r²SCAN run on monoclinic Ni6Rh2Zn (space group C2/m, No. 12) finished: elastic tensor component C44 = 136 GPa, elastic tensor component C55 = 81.7 GPa, elastic tensor component C66 = 123 GPa, elastic tensor component C15 = 27.6 GPa, elastic tensor component C25 = 3.8 GPa, elastic tensor component C35 = -30.5 GPa
r2SCAN+U run on monoclinic Sr2InMoO6 (space group P21/c, No. 14) finished: elastic tensor component C44 = 73.0 GPa, elastic tensor component C55 = 75.6 GPa, elastic tensor component C66 = 78.1 GPa, elastic tensor component C15 = -2.6 GPa, elastic tensor component C25 = 3.9 GPa, elastic tensor component C35 = 1.0 GPa
r²SCAN run on tetragonal Ca2Pd4ZnSn3 (space group P-4m2, No. 115) finished: elastic tensor component C11 = 104 GPa, elastic tensor component C12 = 61.4 GPa, elastic tensor component C13 = 88.6 GPa, elastic tensor component C33 = 110 GPa, elastic tensor component C44 = 13.5 GPa, elastic tensor component C66 = 12.1 GPa
r²SCAN run on Y5Mg4Al (space group P4/mmm) finished: elastic tensor component C11 = 65.9 GPa, elastic tensor component C12 = 35.6 GPa, elastic tensor component C13 = 40.1 GPa, elastic tensor component C33 = 64.4 GPa, elastic tensor component C44 = 53.7 GPa, elastic tensor component C66 = 45.6 GPa